GdIn3 (Pm-3m) by DFT (r2SCAN) -> unscreened plasma energy of free electrons 5.50 eV, lowest plasmon 12.24 eV, plasmonic quality −ε1/ε2 at 633 nm 0.67, sunlight absorbed by an opaque piece 30 %, daylight through a 10 nm film 20 %, mean interband ε2 from 800 to 2500 nm 41